DFT results

| compound | symmetry | case | theory | remark | result |
|---|---|---|---|---|---|
| wurtzite zinc(II) oxide | P6_3mc | Pt at an interstitial site | r2SCAN with HSE06 band edges | a lower state may be missing; spin-orbit coupling matters here, and is left out; less sure for a partly filled d or f shell; the host's gap may be too narrow | (2+/1+) charge transition level above the VBM 0.64 eV; (2+/1+) charge transition level below the CBM 1.91 eV; (1+/0) charge transition level above the VBM 1.53 eV; donor ionization energy (1+/0) 1.01 eV |
| SiO2(101) (α-cristobalite, 4.9 single silanols/nm²) | - | reaction O-SiH2(SiH3)* + NH3 → O-SiH2(NH2)* + SiH4 (co-reactant's ligand exchange; following O-H* + Si3H8 → O-SiH2(SiH3)* + SiH4; the grafted Si is bonded to one O of the surface), simulation box cross-sectional area: 1.63 nm2 | transition-state theory on HSE06-D3(BJ)//r2SCAN+rVV10 | r2SCAN+rVV10 missed its lab check on barriers; a higher saddle may lie on the way | log_10 k(300 °C) for barrier crossing by the adsorbed reactant (k in s⁻¹) -1.9; log_10 k(400 °C) for barrier crossing by the adsorbed reactant (k in s⁻¹) 0.1 |
| HI on CH2CHCHCH2-precovered Mo(110) (1.8 CH2CHCHCH2/nm²) | - | slab area 1.12 × 10⁻¹⁴ cm² per cell | RPBE//rev-vdW-DF2 | the same calculation in rev-vdW-DF2 missed its lab check on clean surfaces; the layer has a lower arrangement that the search missed | E_ad (negative = bound) -0.16 eV |
| shorted MIM capacitor with a wurtzite AlN(0001) dielectric and W(110) electrodes | - | 8 cation planes thick, bcc W strained to fit the film, abrupt single-domain model, polarized from bottom to top, with one N vacancy in the layer of cation plane 4 from the bottom, one per 42 Å², neutral cell, planes counted from the interface that the polarization points away from | r2SCAN+rVV10 | not checked against measurements | defect-induced band-edge shift in cation plane 7 (referenced to E_F) -0.49 eV; defect-induced band-edge shift in cation plane 8 (referenced to E_F) -0.14 eV |
| sinoite (disilicon dinitride oxide) | - | Mn substitutional on Si, charge 0, spin 3/2, about C1 symmetry, nucleus: N with 2 Si at 1.73 Å and 1 Mn at 1.81 Å, 1.81 Å from the atom with the most spin | HSE | - | isotropic part of the nitrogen-14 hyperfine tensor -4.92 MHz; ¹⁴N anisotropic hyperfine constant b (A∥ = a + 2b) -1.77 MHz; quadrupolar coupling constant C_Q for nitrogen-14 -1.99 MHz; quadrupolar asymmetry parameter η_Q 0.74; ∫(ρ↑ − ρ↓) dV over the atom's Voronoi cell -0.042 electrons; net s-electron spin within the atom's projector augmented-wave sphere -0.006 electrons |
| cristobalite-like GeSe2 | I-42d | Nb on Ge's site | r2SCAN+rVV10 | - | nearest-neighbour distance d_NN of Nb (neighbour: Se), charge +1 2.43 Å; magnitude of the Nb displacement from its lattice site for defect charge +1 0.03 Å; nearest-neighbour distance d_NN of Nb (neighbour: Se), charge 0 2.45 Å; magnitude of the Nb displacement from its lattice site for defect charge 0 0.01 Å; nearest-neighbour distance d_NN of Nb (neighbour: Se), charge -2 2.48 Å; magnitude of the Nb displacement from its lattice site for defect charge -2 0.32 Å |
| bare anatase TiO2(101) | - | ordered monolayer of C6H6O (R-OH → RO* + H*, R = phenyl, H* on a surface anion), 2.58 molecules per nm², 1 per cell | rev-vdW-DF2 | this kind of calculation missed its lab check | film thickness from the topmost atom of the uncoated substrate to the topmost atom of the monolayer, ignoring hydrogen 3.8 Å |
| ligand substitution [Hf(OH)2(H2O)6]²⁺ + C2H4O3 ⇄ [Hf(C2H2O3)(H2O)6]²⁺ + 2 H2O in aqueous medium | - | ligand, in any protonation state: glycolate | r2SCAN-D4/SMD//B3LYP-D4 with 12 explicit outer waters | not checked against measurements, and ωB97M-V/SMD's mean absolute error on binding constants is 2.5 log units | common logarithm of the reaction equilibrium constant at 25 °C 7.2 |
| Si(110) surface with all other sites capped by H | - | band of the Si-H stretch of SiH bonded to Ge and two Si (one mode per cell) beside the reacting site before the step B2H6(g) → BH3* + BH3(g) (at two bonded surface atoms (bare Ge and bare Ge)), computational cell 1.3 nm² in area | GGA-PBEsol | not checked against measurements | IR intensity per cell with the field normal to the surface 8.6 km/mol |
| clean MgO(100) | - | C atom (bonded to 2 C and F, and to Mg of the surface) of intact adsorbed hexafluorobutadiene, surface coverage 0.71 nm⁻² | HSE06 ΔSCF on r2SCAN+rVV10 geometries | not checked against measurements; at best metastable, as a reacted form is lower | ΔE_B(C 1s) relative to C(2 C, F) in gaseous C4F6 -3.97 eV |
| rutile stannic oxide | - | N substitutional on O, spin state with total moment 0 μB for defect charge +5 and 1 μB for defect charge +4 | DD-r2SCAN | it has rearranged away from the named sites; the same atoms are lower as another defect; an unsure charge correction; such values missed their lab check | photon energy of vertical emission on electron capture at charge +5, if radiative 1.63 eV; vertical hole photoionization energy of the defect in charge state +5 2.36 eV |
| Mn at a Co site of the [001] Σ5 (310) symmetric tilt grain boundary in C1 (CaF2-type) CoSi2 | - | solute at the most compressed Co site of the GB, 1 atom per 0.89 nm² | r²SCAN | not checked against measurements | E_seg vs. substitutional solute in bulk CoSi2 (E_seg < 0: segregation favored) 0.02 eV |
| amorphous In-Ga-Zn-O (In:Ga:Zn = 1:4:1) | - | O atom (bonded to 2 Ga and 1 Zn; to 1 In and 2 Ga without the defect; 3.99 Å from the defect) at an O vacancy (charge 0; the missing O was bonded to 1 In and 2 Ga; nearest metals In at 1.2 Å, Ga at 1.6 Å, Ga at 3.2 Å, Ga at 3.3 Å and Ga at 3.4 Å) | r²SCAN | such values missed their lab check; a learned potential made the glass; includes a lasting rearrangement of the glass | oxygen-17 quadrupolar coupling C_Q -3.68 MHz; η_Q 0.70 |
| an extra Zn atom in amorphous Pd80Si20 | - | relaxed from the largest voids, mean over sites | r²SCAN | this method missed its lab check; a learned potential made the glass; single hops understate the barrier to diffusion | minimum single-hop barrier 0.74 eV |
| β-Si3N4(0001) functionalized with NH2 at 6.0/nm² and NH at 6.0/nm² | - | band of the antisymmetric C-H stretch of CH3 bonded to N (the higher in wavenumber of 2 such; 2 modes per cell) at the reacting site before the step N-Hf(NH2)(NMe2)2* + NH3 → N-Hf(NH2)2(NMe2)* + HNMe2 (earlier: Hf(NMe2)4 binds at N-H and loses NMe2 as HNMe2, then NH3 replaces the grafted group's NMe2 with NH2, releasing HNMe2), computational cell 1.5 nm² in area | GGA-PBEsol | not checked against measurements | IR intensity per cell with the field normal to the surface 2.1 km/mol |
| wurtzite-type ZnO with sodium substituted on 16.7% and boron on 16.7% of the cation sites | - | fully relaxed, single Zn32Na8B8O48 SQS | HSE | not checked against measurements | ε_⊥^S (static, E ⊥ c) 9.84; κ_33 (static, fixed strain) 9.71 |
| amorphous indium-zinc oxide (1:2 In:Zn) | - | O atom (bonded to 2 In and 2 Zn at 1.98 to 2.23 Å), quenched sample no. 4, free of defects | r2SCAN with semicore states | such values missed their lab check; a learned potential made the glass; the sign means little, as η is near 1 | oxygen-17 quadrupolar coupling C_Q 2.34 MHz |
| bromellite (beryllia) | - | Pd at an interstitial site | r2SCAN with HSE06 band edges | a lower state may be missing | zero-phonon transition energy for electron capture by the q = +1 defect 5.38 eV; Franck–Condon shift for electron capture at charge +1 1.29 eV; ⟨ħω⟩ (e⁻ capture, initial q = +1) 97 meV; classical electron capture barrier for charge state +1 3.25 eV; PL FWHM (300 K, electron capture, initial charge +1) 0.85 eV |
| cyclo[CCCH2CH2CCCH2CH2]_ad + O_ad → cyclo[CCCH2CH2CCCH2CH]_ad + OH_ad on the (100) surface of Ir | - | - | rev-vdW-DF2 | not checked against measurements | reaction energy relative to isolated adsorbed species, without coadsorbate interactions -0.20 eV |
| amorphous indium-gallium oxide (1:2 In:Ga) | - | O atom (bonded to 1 In and 2 Ga; 3.99 Å from the defect) (the lower in coupling of 2 such) at an O vacancy holding two H (charge 0; as two H on metals; the missing O was bonded to 3 Ga; nearest metals Ga at 1.9 Å, Ga at 2.3 Å, Ga at 2.4 Å, Ga at 2.9 Å and Ga at 3.0 Å) | HSE06 on r2SCAN geometries | such values missed their lab check; a learned potential made the glass | oxygen-17 quadrupolar coupling C_Q 5.29 MHz |
| protonolysis reaction WF5I(g) + HI(g) → WF4I2(g) + HF(g) | - | - | transition-state theory with Eckart tunneling on r2SCAN-D4//ωB97X-D3(BJ) | the same calculation in ωB97M-V missed its lab check on rates; part of the path wasn't followed, so the barrier may be higher | log10 k at 100 °C (high-pressure limit, k in cm³ molecule⁻¹ s⁻¹) -27.0; log10 k at 200 °C (high-pressure limit, k in cm³ molecule⁻¹ s⁻¹) -24.2; log10 k at 300 °C (high-pressure limit, k in cm³ molecule⁻¹ s⁻¹) -22.3; log10 k at 400 °C (high-pressure limit, k in cm³ molecule⁻¹ s⁻¹) -20.9 |
| anatase TiO2:La,Sb (1 La and 1 Sb at Ti sites, 16-formula-unit cell) | - | energetically preferred among sampled configurations, mechanically free | GGA-PBEsol | the same calculation in r2SCAN+rVV10 missed its lab check; the rutile cell is partly reconstructed; the rutile cell can't hold a distortion that may lower it; these methods wrongly put other TiO2 phases below rutile | total energy with respect to the rutile phase -39.8 meV per formula unit |
| single interstitial Ca atom in a-Ta3N5 | - | E_F at midgap | r2SCAN+rVV10 on r2SCAN geometries | not checked against measurements; a learned potential made the glass | lowest-energy charge state 2 e |
| ZnS (wurtzite), Cd content 16.7% of cation sites | - | zero stress, one Zn40Cd8S48 special quasirandom structure (SQS), single-domain | r2SCAN+rVV10 | not checked against measurements | piezoelectric coefficient d33 3.3 pm/V; piezoelectric coefficient d31 -2.0 pm/V; piezoelectric coefficient d15 -5.9 pm/V; effective piezoelectric coefficient d33,f of a clamped film along c 1.97 pm/V |
| zinc-blende GaSb | F-43m | Be on Ga's site next to a vacancy of Sb, in its lowest form at each charge | HSE | a charge isn't stable at this strain; not checked against measurements | charge transition level ε(+2/0) relative to the VBM at -2% biaxial strain in the (001) plane, most favorable defect orientation -0.207 eV; defect level E(+2/0) − E_v in the most stable orientation, uniaxially stressed along [110] to -1% strain -0.037 eV |
| theta-aluminium oxide | C2/m | O vacancy defect adjacent to a Si substitutional on Al, charge 0, spin 1/2, on the Al site with 4 O at a mean 1.77 Å and the O site with 3 Al at a mean 1.79 Å, about C1 symmetry, nucleus: O with 1 Si at 1.70 Å and 2 Al at 1.88 to 1.94 Å, 4.27 Å from the atom with the most spin | DD-PBE0 on HSE06 geometries | the sign means little, as η is near 1 | ¹⁷O nuclear quadrupole coupling e²Qq/h -3.33 MHz |
| NH2(ads) on Ru(10-15) at a preadsorbed DMBD coverage of 1.2 nm⁻² | - | 1.69 nm² cell, dmbd: 2,3-dimethylbutadiene | rev-vdW-DF2 | - | shortest adsorbate-to-substrate N–Ru bond distance 2.10 Å; r(N–H) within the adsorbate 1.02 Å |
| 1H-MoSe2 monolayer (free-standing) with one upper-face Se replaced by O, plus one Ar atom | - | permeation TS | r2SCAN+rVV10 | bonds of the sheet break open; new bonds form within the sheet | energy penalty for distortion of the host sheet 6.40 eV; net spin moment 2 μB |
| vaporization of solid HgI2 to HgI2(g) | - | layered P42/nmc phase, primitive cell with Z = 8 | rev-vdW-DF2 | this method missed its lab check on differences between like compounds; this functional's sublimation energies depend on the pseudopotentials | vibrationless sublimation energy Δ_subE at 0 K 89.2 kJ mol⁻¹; heat of sublimation at 298 K 85.6 kJ mol⁻¹ |
| amorphous indium-zinc oxide (1:1 In:Zn) | - | In atom (bonded to 5 O; 2.09 Å from the defect) at an O vacancy (charge +2; the missing O was bonded to 1 In and 2 Zn; nearest metals Zn at 2.0 Å, In at 2.1 Å, Zn at 2.4 Å, Zn at 3.4 Å and Zn at 3.4 Å) | r²SCAN | such values missed their lab check, which had only other elements; a learned potential made the glass; includes a lasting rearrangement of the glass | C_Q(¹¹⁵In) -202 MHz; η_Q 0.68 |
| amorphous In-Ga-Zn-O (In:Ga:Zn = 2:1:2) | - | O atom (of a hydroxyl; neighbours Zn at 2.03 Å (which has 4 O), In at 2.15 Å (6 O), In at 2.29 Å (6 O); H at 1.011 Å; 1.01 Å from the defect) at interstitial H (charge +1; as a hydroxyl; nearest metals In at 2.6 Å, Zn at 2.7 Å, In at 2.7 Å, Ga at 2.7 Å and In at 3.0 Å) | r²SCAN | such values missed their lab check; a learned potential made the glass | oxygen-17 quadrupolar coupling C_Q -4.13 MHz; η_Q 0.37 |
| ditantalum nitride (Ta2N) | P-3m1 | substrate-free layer, 1.17 nm thick, parallel to the (01-11) plane, 15 atomic layers thick, terminated on each side by Ta 0.18 Å above the next N plane before relaxation, current in the [11-2-3] direction at 300 K | PBEsol + non-self-consistent spin-orbit coupling on rescaled r2SCAN geometries | not checked against measurements | width-normalized ballistic conductance at ΔE_F = -0.2 eV 6.62 G₀/nm; width-normalized ballistic conductance at ΔE_F = -0.1 eV 6.91 G₀/nm; width-normalized ballistic conductance at ΔE_F = +0.1 eV 8.23 G₀/nm; width-normalized ballistic conductance at ΔE_F = +0.2 eV 9.20 G₀/nm |